| Formula | Space group | System | Theory | Remark | Result |
|---|---|---|---|---|---|
| Ba₃Sr₂CaTe₆ | C2/m, monoclinic | hole transport | r2SCAN+SOC | - | Seebeck coefficient at 300 K (doping 1e+18 per cm³) 464 μV/K; Seebeck coefficient at 300 K (doping 1e+19 per cm³) 272 μV/K; Seebeck coefficient at 300 K (doping 1e+20 per cm³) 110 μV/K; Seebeck coefficient at 300 K (doping 1e+21 per cm³) 27 μV/K |
| CdAlBiTe | R3m | electrons | r2SCAN+SOC | The undoped crystal's own electrons and holes change the coefficient by 10 μV/K or more up to 10¹⁸ per cm³ at 600 K and up to 10¹⁸ at 900 K, and the second set's often at heavier doping and lower temperature too. Those values hang on the gap, and on giving electrons and holes the same relaxation time. r2SCAN can close a real gap. HSE06 gives these bands a gap of 0.08 eV | Seebeck coefficient at 300 K (doping 1e+18 per cm³) -66 μV/K; Seebeck coefficient at 300 K (doping 1e+19 per cm³) -37 μV/K |
| barium hexafluorohafnate | Cmme, orthorhombic | mobile electrons | HSE06+SOC | - | Seebeck coefficient at 300 K (doping 1e+18 per cm³) -590 μV/K; Seebeck coefficient at 300 K (doping 1e+19 per cm³) -393 μV/K; Seebeck coefficient at 300 K (doping 1e+20 per cm³) -212 μV/K; Seebeck coefficient at 300 K (doping 1e+21 per cm³) -84 μV/K |
| Ca₂GaGeP | P2₁/m, monoclinic | hole transport | r2SCAN+SOC | The undoped crystal's own electrons and holes change the coefficient by 10 μV/K or more up to 10¹⁹ per cm³ at 300 K, up to 10¹⁹ at 600 K and up to 10²⁰ at 900 K, and the second set's often at heavier doping and lower temperature too. Those values hang on the gap, and on giving electrons and holes the same relaxation time. r2SCAN usually makes a gap too narrow. HSE06 gives these bands a gap of 0.34 eV | Seebeck coefficient at 300 K (doping 1e+18 per cm³) 76 μV/K; Seebeck coefficient at 300 K (doping 1e+19 per cm³) 151 μV/K; Seebeck coefficient at 300 K (doping 1e+20 per cm³) 54 μV/K |
| gallium niobate | C2/m, monoclinic | mobile electrons | HSE06+SOC | - | Seebeck coefficient at 300 K (doping 1e+18 per cm³) -658 μV/K; Seebeck coefficient at 300 K (doping 1e+19 per cm³) -460 μV/K; Seebeck coefficient at 300 K (doping 1e+20 per cm³) -262 μV/K; Seebeck coefficient at 300 K (doping 1e+21 per cm³) -80 μV/K |
| ScSiSe3 | R-3 | holes | HSE06+SOC | - | Seebeck coefficient at 300 K (doping 1e+18 per cm³) 686 μV/K; Seebeck coefficient at 300 K (doping 1e+19 per cm³) 488 μV/K; Seebeck coefficient at 300 K (doping 1e+20 per cm³) 292 μV/K; Seebeck coefficient at 300 K (doping 1e+21 per cm³) 118 μV/K |
| rubidium tetrachloroaurate | C2/c, monoclinic | hole transport | HSE06+SOC | The holes are so heavy that they may hop rather than move in bands, which the calculation assumes | Seebeck coefficient at 300 K (doping 1e+18 per cm³) 770 μV/K; Seebeck coefficient at 300 K (doping 1e+19 per cm³) 571 μV/K; Seebeck coefficient at 300 K (doping 1e+20 per cm³) 373 μV/K; Seebeck coefficient at 300 K (doping 1e+21 per cm³) 176 μV/K |
| Sr₂Sn₃O₈ | C2/m, monoclinic | mobile electrons | HSE06+SOC | - | Seebeck coefficient at 300 K (doping 1e+18 per cm³) -365 μV/K; Seebeck coefficient at 300 K (doping 1e+19 per cm³) -178 μV/K; Seebeck coefficient at 300 K (doping 1e+20 per cm³) -52 μV/K |
| scheelite-type potassium perrhenate | - | mobile electrons | HSE06+SOC | - | Seebeck coefficient at 300 K (doping 1e+18 per cm³) -636 μV/K; Seebeck coefficient at 300 K (doping 1e+19 per cm³) -438 μV/K; Seebeck coefficient at 300 K (doping 1e+20 per cm³) -245 μV/K; Seebeck coefficient at 300 K (doping 1e+21 per cm³) -88 μV/K |
| ScInS₃ | Cmc2₁, orthorhombic | hole transport | HSE06+SOC | - | Seebeck coefficient at 300 K (doping 1e+18 per cm³) 473 μV/K; Seebeck coefficient at 300 K (doping 1e+19 per cm³) 278 μV/K; Seebeck coefficient at 300 K (doping 1e+20 per cm³) 107 μV/K; Seebeck coefficient at 300 K (doping 1e+21 per cm³) 32 μV/K |
| BaSnGe₃O₉ | P6̄c2, hexagonal | mobile electrons | HSE06+SOC | - | Seebeck coefficient at 300 K (doping 1e+18 per cm³) -373 μV/K; Seebeck coefficient at 300 K (doping 1e+19 per cm³) -185 μV/K; Seebeck coefficient at 300 K (doping 1e+20 per cm³) -52 μV/K |
| RbVO2(SeO4)·3H2O | P21 | electrons | HSE06+SOC | - | Seebeck coefficient at 300 K (doping 1e+18 per cm³) -733 μV/K; Seebeck coefficient at 300 K (doping 1e+19 per cm³) -535 μV/K; Seebeck coefficient at 300 K (doping 1e+20 per cm³) -337 μV/K; Seebeck coefficient at 300 K (doping 1e+21 per cm³) -145 μV/K |